amorphous Zn55Sn45 oxide
functional: r2SCAN+rVV10
remark: a learned potential made the glass
density (d): 6.230 g/cm3
E-modulus: 110.391 GPa
cation coordination number (mean): 5.075
mean bond distance: 2.041 Å
energy of formation: -1.677 eV per atom